crystal & symmetry & functional & Curie–Weiss temperature [K] \\
\hline
Ag1 Cl8 Cs1 V2 & P-3 & r²SCAN+U+rVV10 & 2.9 \\